Computed values

InGaZnO$_4$ (amorphous), O atom (bonded to 3 In; 3.22 Å from the defect) at interstitial H (charge -1; as H on metal; nearest metals In at 1.8 Å, Zn at 2.0 Å, In at 2.2 Å, In at 2.7 Å and Zn at 2.8 Å) by DFT (r2SCAN) (remark: such values missed their lab check; a learned potential made the glass; usually not the lowest form at this charge) -> quadrupole coupling C_Q of ¹⁷O 5.64 MHz, field-gradient asymmetry η 0.60